Compound  Case  Method  Remark  Result
SiHCl3 on Si-terminated C54 TiSi2(111) with a preadsorbed fluorine density of 13.2 × 10¹⁴ atoms/cm²  supercell area of 1.36 nm²  rev-vdW-DF2  the surface itself rearranges; the layer rearranges into a lower form than its reference; the search may have missed a lower arrangement of the layer; may include a further rebuilding of the surface; the layer is metastable  maximum Cl-Si bond length within the adsorbate 2.05 angstrom; silicon–hydrogen bond length in the adsorbate 1.48 angstrom
SiHCl3 on Si-terminated Mo3Si(110) with 11.8 N atoms per nm² preadsorbed  supercell area of 1.35 nm²  rev-vdW-DF2  the surface itself rearranges; the layer rearranges into a lower form than its reference; may include a further rebuilding of the surface  maximum Cl-Si bond length within the adsorbate 2.06 angstrom; silicon–hydrogen bond length in the adsorbate 1.48 angstrom
SiCl4 adsorbed on Si-terminated NbSi2(10-12) precovered with 13.7 Si per nm²  1.53 nm² cell  rev-vdW-DF2  the layer has a lower arrangement that the search missed  maximum Cl-Si bond length within the adsorbate 2.04 angstrom
SiCl4 on Co/Si-terminated CoSi(100) with 3.2 Me-amd nm⁻² preadsorbed  1.56 nm² cell, Me-amd: N,N'-dimethylacetamidinate  rev-vdW-DF2  the layer has a lower arrangement that the search missed  maximum Cl-Si bond length within the adsorbate 2.04 angstrom
SiHCl3 adsorbed on Si-terminated CoSi2(111) precovered with 2.7 Me-amd per nm²  1.49 nm² cell, Me-amd: N,N'-dimethylacetamidinate  rev-vdW-DF2  the layer has a lower arrangement that the search missed  maximum Cl-Si bond length within the adsorbate 2.06 angstrom; silicon–hydrogen bond length in the adsorbate 1.48 angstrom